Relaxed structures from a DFT study of Zr on Mg's site in MgZnSe2 (P-4m2)

They can include metastable forms and reference structures, such as a clean host or a free molecule. Learned potentials proposed many of the starting structures, and made any amorphous part.

A periodic cell (Mg11Se24Zn12Zr, charge -3, net moment 1 μB), relaxed in DD-RSH-CAM:
48
Lattice="-4.0806 -8.1612 -5.8158 4.0806 -8.1612 5.8158 -8.1612 4.0806 5.8158" pbc="T T T"
Zn -6.157 -7.129 -3.82
Se -6.079 -4.124 -1.616
Se -2.233 -12.003 -1.498
Se -6.076 -8.15 -1.499
Se -1.979 -8.113 -1.466
Se -1.965 -4.049 -1.43
Mg -8 -4.068 -0.062
Mg -4.135 -4.013 -0.077
Mg -4.051 -8.182 0.037
Mg -8.112 -8.127 -0.032
Mg -4.186 -12.046 0.128
Mg 0.028 -8.091 0.105
Mg 0.055 -4.066 0.113
Se -0.103 -10.277 1.366
Se -0.003 -1.898 1.447
Se -8.127 -6.089 1.497
Se -4.05 -6.057 1.462
Se -8.034 -2.038 1.489
Se -4.035 -2.002 1.501
Se -4.202 -10.076 1.647
Se 0.086 -6.075 1.585
Se 0.261 -14.052 1.69
Zn -10.212 -5.983 2.842
Zn -2.101 -10.223 2.893
Zn -6.069 -6.095 2.873
Zn -1.973 -6.134 2.866
Zn -6.026 -2.046 2.918
Zn -1.992 -2.037 2.936
Zn -9.976 -1.996 3.001
Zn -6.986 -10.246 3.608
Se 1.846 -8.365 3.994
Se -1.922 -8.151 4.314
Se -6.063 -8.056 4.339
Se -6.129 -4.077 4.324
Se -2.067 -4.092 4.304
Se -6.12 -0.006 4.329
Se -6.101 -12.372 4.49
Mg -8.249 -8.294 5.662
Zr 3.738 -7.763 5.738
Mg -3.978 -8.179 5.754
Mg -4.082 -4.069 5.828
Mg 0.195 -8.032 5.867
Se -4.122 -2.001 7.215
Se -4.127 -6.16 7.274
Se -0.231 -5.981 7.327
Zn -6.239 -6.352 8.515
Zn -2.159 -6.117 8.761
Zn -5.445 -1.956 9.433

A periodic cell (Mg11Se24Zn12Zr, charge -4), relaxed in DD-RSH-CAM:
48
Lattice="-4.0806 -8.1612 -5.8158 4.0806 -8.1612 5.8158 -8.1612 4.0806 5.8158" pbc="T T T"
Zn -6.152 -7.092 -3.813
Se -6.053 -4.102 -1.625
Se -6.032 -8.149 -1.494
Se -1.915 -8.094 -1.473
Se -2.239 -11.733 -1.43
Se -1.915 -4.117 -1.421
Mg -8.044 -4.085 -0.153
Mg -4.102 -4.003 -0.089
Mg -8.082 -8.197 -0.036
Mg -3.996 -8.187 0.029
Mg -4.176 -12.008 0.18
Se -0.055 -10.266 1.368
Se -8.094 -6.095 1.43
Se -8.023 -2.063 1.431
Se 0.004 -1.885 1.401
Se -4.031 -6.049 1.455
Se -4.014 -1.99 1.479
Se 0.117 -6.078 1.626
Se 0.267 -14.046 1.697
Se -4.183 -10.031 1.689
Zn -10.183 -5.892 2.735
Zn -2.057 -10.197 2.879
Zn -6.07 -6.127 2.861
Zn -1.962 -6.131 2.867
Zn -6.015 -2.06 2.874
Zn -1.963 -2.023 2.914
Zn -9.949 -2.018 2.964
Zn -7.408 -10.268 3.612
Se 1.938 -8.544 3.966
Se -6.108 -8.118 4.262
Se -1.869 -8.145 4.319
Se -6.1 -4.093 4.284
Se -2.029 -4.08 4.297
Se -6.098 -0.039 4.305
Zn 2.258 -5.954 4.371
Se -6.163 -12.363 4.462
Mg -8.232 -8.257 5.683
Mg -4 -8.224 5.655
Zr 3.666 -7.724 5.728
Mg 0.324 -7.988 5.832
Mg -4.053 -4.077 5.818
Mg -8.065 -3.995 5.93
Mg -8.052 -0.008 5.94
Se -4.094 -6.227 7.202
Se -4.246 -2.041 7.173
Se -0.252 -5.975 7.35
Zn -6.169 -6.472 8.478
Zn -2.181 -6.117 8.78

A periodic cell (Mg11Se24Zn12Zr, charge -2, net moment 2 μB), relaxed in DD-RSH-CAM with forces of up to 0.18 eV/Å left:
48
Lattice="-4.0806 -8.1612 -5.8158 4.0806 -8.1612 5.8158 -8.1612 4.0806 5.8158" pbc="T T T"
Zn -6.167 -7.162 -3.795
Zn -2.004 -10.178 -2.853
Se -6.159 -4.146 -1.556
Se -2.05 -12.244 -1.484
Se -6.111 -8.155 -1.449
Se -1.965 -8.158 -1.421
Se -2.027 -4.051 -1.408
Mg -4.089 -12.193 0.046
Mg -8.145 -8.103 -0.002
Mg -4.064 -8.105 -0.002
Mg -8.126 -4.048 -0.036
Mg -4.194 -4.025 -0.038
Mg 0.048 -8.165 0.092
Mg 0.018 -3.954 0.075
Se -0.11 -10.309 1.401
Se -4.048 -10.131 1.52
Se -8.132 -6.077 1.53
Se -4.043 -6.066 1.514
Se 0.009 -6.053 1.496
Se -8.082 -2.033 1.539
Se -4.072 -2.03 1.538
Se 0.081 -1.912 1.548
Se 0.221 -14.198 1.685
Zn -6.085 -10.202 2.919
Zn -6.08 -6.091 2.913
Zn -2.007 -6.134 2.949
Zn -6.067 -2.023 2.94
Zn -1.984 -1.988 2.91
Zn -2.031 -10.243 3.018
Zn -10.046 -2.029 3.026
Se 1.745 -8.285 3.904
Se -6.078 -8.138 4.303
Se -2.021 -4.063 4.304
Se -6.212 -12.153 4.412
Se -1.933 -8.15 4.364
Se -6.098 -4.068 4.361
Se -6.136 0.035 4.351
Zr 3.598 -7.955 5.702
Mg -8.141 -8.359 5.784
Mg -4.014 -8.189 5.795
Mg -4.035 -4.079 5.833
Mg 0.194 -8.039 5.95
Se -4.127 -6.152 7.291
Se -4.043 -2.006 7.296
Se -0.246 -5.975 7.396
Zn -6.225 -6.355 8.54
Zn -6.069 -1.986 8.71
Zn -2.175 -6.024 8.829
